Ni5Ge3 [Cmmm] was studied in DFT-r2SCAN, where its ΔE_f equals -0.18 eV/atom.
CePu2O4 [Fd-3m, no. 227] was studied in r2SCAN+U, where its ΔE_f equals -3.30 eV/atom.
Within DFT-r2SCAN, Mg2Zn2Al3 [C2/m, no. 12] is found to have a ΔE_f of -0.01 eV/atom.
Within r2SCAN+rVV10, BP4S3Br3 [P21/m] is found to have a ΔE_f of -0.32 eV/atom.
Within DFT-r2SCAN, NiCuGa [Cm, no. 8] is found to have a ΔE_f of -0.23 eV/atom.
Within DFT-r2SCAN, Y2IrAu [P4/mmm] is found to have a ΔE_f of -0.90 eV/atom.
CaY2InN [P4/mmm, no. 123] was studied in DFT-r2SCAN, where its ΔE_f equals -1.11 eV/atom.
Within DFT-r2SCAN, RuIr5B4 [C2/m, no. 12] is found to have a ΔE_f of -0.27 eV/atom.
Within DFT-r2SCAN, Sr2LaBiO6 [R-3, no. 148] is found to have a ΔE_f of -2.58 eV/atom.
Within DFT-r2SCAN, Co2Pt [Cmcm] is found to have a ΔE_f of -0.08 eV/atom.
Ag2As2O7 [C2/c, no. 15] was studied in DFT-r2SCAN, where its ΔE_f equals -0.86 eV/atom.
Tl2NpI4Br2 [C2/m] was studied in r2SCAN+U, where its ΔE_f equals -1.11 eV/atom.
Within DFT-r2SCAN, Mg4Pt2Au3 [C2/m, no. 12] is found to have a ΔE_f of -0.65 eV/atom.
Nb4InGaC2 [P-6m2, no. 187] was studied in DFT-r2SCAN, where its ΔE_f equals -0.56 eV/atom.
Cs3Cd2SnCl9 [P-3m1, no. 164] was studied in r2SCAN+rVV10, where its ΔE_f equals -1.81 eV/atom.
Na3Nd2AcTe6 [C2/m, no. 12] was studied in r2SCAN+rVV10, where its ΔE_f equals -1.60 eV/atom.
La2Ti3O9 [P63/m, no. 176] was studied in DFT-r2SCAN, where its ΔE_f equals -3.44 eV/atom.
Within r2SCAN+rVV10, C5H6N2O4 [C2/c, no. 15] is found to have a ΔE_f of -0.06 eV/atom.
C16H15BrN2O2 [Cc, no. 9] was studied in r2SCAN+rVV10, where its ΔE_f equals -0.18 eV/atom.
Within DFT-r2SCAN, NpPu4O10 [I4/m, no. 87] is found to have a ΔE_f of -3.61 eV/atom.
Within DFT-r2SCAN, LaAl5 [P6/mmm] is found to have a ΔE_f of -0.29 eV/atom.
Within DFT-r2SCAN, FeNi6Pd2 [C2/m, no. 12] is found to have a ΔE_f of -0.03 eV/atom.
Fe5Ga2B2 [Cmce, no. 64] was studied in DFT-r2SCAN, where its ΔE_f equals -0.12 eV/atom.
K3Pm3NpS8 [R-3m] was studied in r2SCAN+rVV10, where its ΔE_f equals -2.07 eV/atom.